Simulation summary

Within HSE06+D3(BJ), monoclinic MoTa$_{4}$Se$_{10}$ (#8) is found to have a D(E) averaged from about 0.4 eV below to about 0.4 eV above E$_{F}$ of 0.444 states/eV per atom.

Pt5Pd7 (Cm) was studied in r²SCAN, where its D(E) averaged from about 0.4 eV below to about 0.4 eV above E$_{F}$ equals 1.563 states/eV per atom.

Neutral interstitial O in tetragonal Pd$_{2}$V$_{3}$ (#139) (simulation box of 25 atoms) was studied in GGA-PBEsol, where its D(E) averaged from about 0.4 eV below to about 0.4 eV above E$_{F}$ equals 0.844 states/eV per atom.

rhombohedral NbTa$_{2}$TiC$_{3}$ (#160) was studied in r²SCAN, where its D(E) averaged from about 0.4 eV below to about 0.4 eV above E$_{F}$ equals 0.455 states/eV per atom.

Co replacing Al (11-fold site) in hexagonal Al$_{3}$Ir (#194) (x_Co = 4.17%) was studied in r²SCAN, where its D(E) averaged from about 0.4 eV below to about 0.4 eV above E$_{F}$ equals 0.202 states/eV per atom.

monoclinic Sn$_{5}$Ca$_{3}$GeP$_{6}$ (#8) was studied in HSE06, where its D(E) averaged from about 0.4 eV below to about 0.4 eV above E$_{F}$ equals 0.086 states/eV per atom.

Within optPBE-vdW, a neutral Hf vacancy in trigonal MoZr$_{2}$HfN$_{4}$ (#156) (simulation box of 32 atoms) is found to have a D(E) averaged from about 0.4 eV below to about 0.4 eV above E$_{F}$ of 0.437 states/eV per atom.

Within r2SCAN-L, monoclinic GaY$_{6}$Te$_{5}$ (#12) is found to have a D(E) averaged from about 0.4 eV below to about 0.4 eV above E$_{F}$ of 0.444 states/eV per atom.

Within optB88-vdW, Sb replacing W in monoclinic WP$_{2}$ (#12) (site fraction 1/12) is found to have a D(E) averaged from about 0.4 eV below to about 0.4 eV above E$_{F}$ of 0.351 states/eV per atom.

Sr5RhAg2 (P-1) was studied in r²SCAN, where its D(E) averaged from about 0.4 eV below to about 0.4 eV above E$_{F}$ equals 0.598 states/eV per atom.

cubic AlPt$_{3}$ was studied in r2SCAN-L, where its D(E) averaged from about 0.4 eV below to about 0.4 eV above E$_{F}$ equals 0.631 states/eV per atom.

Within GGA-PBEsol, Ga replacing Mn in hexagonal MnB$_{2}$ (#191) (site fraction 1/8) (remark: not the ground state) is found to have a D(E) averaged from about 0.4 eV below to about 0.4 eV above E$_{F}$ of 0.408 states/eV per atom, a spin polarization around the Fermi energy of 0.01 %, a net spin magnetisation per cell of 12.49 μB and a largest single-site spin moment (m$_{max}$) of 2.261 μB.

CoAl11 (P-3m1) was studied in optB86b-vdW, where its D(E) averaged from about 0.4 eV below to about 0.4 eV above E$_{F}$ equals 0.482 states/eV per atom, its spin polarization around the Fermi energy equals -7.97 % and its largest single-site spin moment (m$_{max}$) equals 0.547 μB.

Within WC, Se replacing Te (5-fold site) in a sheet of InSbTe$_{2}$ (site fraction 1/16) is found to have a D(E) averaged from about 0.4 eV below to about 0.4 eV above E$_{F}$ of 0.297 states/eV per atom.

Within LDA, Br replacing S (site 1 of 8) in trigonal NbZrHf$_{2}$S$_{8}$ (#156) (site fraction 1/32) is found to have a D(E) averaged from about 0.4 eV below to about 0.4 eV above E$_{F}$ of 0.307 states/eV per atom.

Within HSE06+D3(BJ), Mo replacing Hf in rhombohedral Hf$_{2}$PSe$_{2}$ (#166) (site fraction 1/14) is found to have a D(E) averaged from about 0.4 eV below to about 0.4 eV above E$_{F}$ of 0.220 states/eV per atom.

C substituting for N in CsBiN (C2/m) (1 in 8) was studied in HSE06, where its D(E) averaged from about 0.4 eV below to about 0.4 eV above E$_{F}$ equals 0.337 states/eV per atom.

Within GGA-PBEsol, cubic IrRhMnSi (#216) is found to have a D(E) averaged from about 0.4 eV below to about 0.4 eV above E$_{F}$ of 0.599 states/eV per atom, a spin polarization around the Fermi energy of -17.44 % and a largest single-site spin moment (m$_{max}$) of 3.618 μB.

Sc substituting for Hf (14-fold site) in Hf2NiCu3Al2 (P3m1) (1 in 8) was studied in r2SCAN+SOC, where its D(E) averaged from about 0.4 eV below to about 0.4 eV above E$_{F}$ equals 0.410 states/eV per atom.

Within LDA, vanadium replacing Cr in tetragonal GaCr$_{4}$ (#87) (x_V = 12.5%) (remark: doubtful: the average over energy may be far from the value at the Fermi level itself, and can even change the other way) is found to have a D(E) averaged from about 0.4 eV below to about 0.4 eV above E$_{F}$ of 0.733 states/eV per atom.

A neutral Y vacancy in orthorhombic Zn$_{4}$YCa (#71) (simulation box of 24 atoms) was studied in GAM, where its D(E) averaged from about 0.4 eV below to about 0.4 eV above E$_{F}$ equals 0.660 states/eV per atom.

Within HISS, Al replacing B in hR24-WB$_{3}$ (site fraction 1/24) is found to have a D(E) averaged from about 0.4 eV below to about 0.4 eV above E$_{F}$ of 0.079 states/eV per atom.

tetragonal Al$_{4}$CuPd$_{3}$La$_{2}$ (#115) was studied in GGA-PBEsol, where its D(E) averaged from about 0.4 eV below to about 0.4 eV above E$_{F}$ equals 0.720 states/eV per atom.

Within HSE03, monoclinic TlAl$_{11}$Mn$_{6}$ (#12) (dopants on nearby sites) (remark: not the ground state) is found to have a D(E) averaged from about 0.4 eV below to about 0.4 eV above E$_{F}$ of 0.429 states/eV per atom, a spin polarization around the Fermi energy of -25.25 %, a net spin magnetisation per cell of 38.48 μB and a largest single-site spin moment (m$_{max}$) of 3.720 μB.